We ran HSE06 on r²SCAN geometries on B-doped InGaZnO$_{4}$ (R3m, 25% of Zn sites substituted, 3.1×10²¹ cm⁻³) (non-SOC calculation, crystal with distinct Ga and Zn layers, ordered array of charge-neutral dopants, local symmetry C$_{s}$, undoped lattice constants from r2SCAN) (remark: this method missed its lab check; the host is distorted throughout the cell; another form is close in energy, and other methods may prefer it) and found that its optical effective mass along c (undoped host with as many electrons in rigid bands) is 1.05 m_e and its optical effective mass perpendicular to c (undoped host with as many electrons in rigid bands) is 0.532 m_e. We ran r2SCAN on Be-substituted Si3Ge (P-4m2, 2.08% of Si atoms replaced, dopant density 7.5×10²⁰ cm⁻³) (ordered alloy, periodic array of neutral dopants, site beside 2 Si and 2 Ge, at the undoped r2SCAN lattice, site symmetry mm2, no spin-orbit coupling) (remark: the same calculation in HSE06 missed its lab check; another form is close in energy, and other methods may prefer it) and found that its optical effective mass along c (undoped host with as many holes in rigid bands) is 0.374 m_e and its optical effective mass perpendicular to c (undoped host with as many holes in rigid bands) is 0.373 m_e. When 2H-phase MoTe2 (P63/mmc) with 1% I-for-Te substitution (dopant concentration 2.6×10²⁰ cm⁻³) (bulk layered crystal, periodic array of neutral dopants, at the undoped r2SCAN+rVV10 lattice, no spin-orbit coupling) is calculated with r²SCAN on r²SCAN+rVV10 geometries (remark: the same calculation in HSE06 missed its lab check), the optical effective mass along c (undoped host with as many electrons in rigid bands) is 0.551 m_e and the optical effective mass perpendicular to c (undoped host with as many electrons in rigid bands) is 0.579 m_e. We ran r2SCAN on GaAlAs2 (P-4m2) with Cd on 12.5% of the Ga sites (1.4×10²¹ cm⁻³) (ordered alloy, periodic array of neutral dopants, at the undoped r2SCAN lattice, no spin-orbit coupling) (remark: the same calculation in HSE06 missed its lab check) and found that its optical effective mass along c (undoped host with as many holes in rigid bands) is 0.510 m_e and its optical effective mass perpendicular to c (undoped host with as many holes in rigid bands) is 0.510 m_e. We ran HSE06 on r²SCAN geometries on α-Ga2O3 (R-3c) doped with Si on 3.12% of the Ga sites (1.3×10²¹ cm⁻³) (periodic array of neutral dopants, at the undoped r2SCAN lattice, no spin-orbit coupling) (remark: this method missed its lab check) and found that its optical effective mass along c (undoped host with as many electrons in rigid bands) is 0.439 m_e and its optical effective mass perpendicular to c (undoped host with as many electrons in rigid bands) is 0.414 m_e. When Zn2SnO4 (P4122) with Si on 6.25% of the Zn sites (1.5×10²¹ cm⁻³) (periodic array of neutral dopants, site beside 4 O, at the undoped r2SCAN lattice, site symmetry 2, no spin-orbit coupling) is calculated with TASK on r²SCAN geometries (remark: the same calculation in HSE06 missed its lab check; another form is close in energy, and other methods may prefer it), the optical effective mass along c (undoped host with as many electrons in rigid bands) is 0.599 m_e and the optical effective mass perpendicular to c (undoped host with as many electrons in rigid bands) is 0.630 m_e. When ZnO (P63mc) with La on 1.39% of the Zn sites (5.9×10²⁰ cm⁻³) (periodic array of neutral dopants, at the undoped r2SCAN lattice, no spin-orbit coupling) is calculated with TASK on r²SCAN geometries (remark: the same calculation in HSE06 missed its lab check), the optical effective mass along c (undoped host with as many electrons in rigid bands) is 0.386 m_e and the optical effective mass perpendicular to c (undoped host with as many electrons in rigid bands) is 0.404 m_e. We ran r2SCAN on Si3Ge (P-4m2) with B on 0.521% of the Si sites (1.9×10²⁰ cm⁻³) (ordered alloy, periodic array of neutral dopants, site beside 4 Si, at the undoped r2SCAN lattice, site symmetry -42m, no spin-orbit coupling) (remark: the same calculation in HSE06 missed its lab check; another form is close in energy, and other methods may prefer it) and found that its optical effective mass along c (undoped host with as many holes in rigid bands) is 0.312 m_e and its optical effective mass perpendicular to c (undoped host with as many holes in rigid bands) is 0.317 m_e. We ran LAK on r²SCAN geometries on Zn2SnO4 (P4122) with Hf on 3.12% of the Zn sites (7.7×10²⁰ cm⁻³) (periodic array of neutral dopants, site beside 6 O, at the undoped r2SCAN lattice, no spin-orbit coupling) (remark: the same calculation in HSE06 missed its lab check) and found that its optical effective mass along c (undoped host with as many electrons in rigid bands) is 0.460 m_e and its optical effective mass perpendicular to c (undoped host with as many electrons in rigid bands) is 0.470 m_e. When Te-substituted Si3Ge (P-4m2, 0.521% of Si atoms replaced, dopant density 1.9×10²⁰ cm⁻³) (ordered alloy, periodic array of neutral dopants, site beside 2 Si and 2 Ge, at the undoped r2SCAN lattice, site symmetry mm2, no spin-orbit coupling) is calculated with r2SCAN (remark: the same calculation in HSE06 missed its lab check; another form is close in energy, and other methods may prefer it), the optical effective mass along c (undoped host with as many electrons in rigid bands) is 0.362 m_e and the optical effective mass perpendicular to c (undoped host with as many electrons in rigid bands) is 0.479 m_e. We ran LAK on r²SCAN geometries on tetragonal SnO2 (P42/mnm) doped with 5.7×10²⁰ cm⁻³ Br (1.04% of the O sites) (periodic array of neutral dopants, at the undoped r2SCAN lattice, site symmetry mm2, no spin-orbit coupling) (remark: the same calculation in HSE06 missed its lab check; another form is close in energy, and other methods may prefer it) and found that its optical effective mass along c (undoped host with as many electrons in rigid bands) is 0.309 m_e and its optical effective mass perpendicular to c (undoped host with as many electrons in rigid bands) is 0.376 m_e. We ran HSE06 on r²SCAN geometries on heavily zirconium-doped GaN (P63mc, 2.78% of the gallium replaced, 1.2×10²¹ dopant atoms/cm³) (periodic array of neutral dopants, at the undoped r2SCAN lattice, no spin-orbit coupling) (remark: this method missed its lab check) and found that its optical effective mass along c (undoped host with as many electrons in rigid bands) is 0.413 m_e and its optical effective mass perpendicular to c (undoped host with as many electrons in rigid bands) is 0.465 m_e.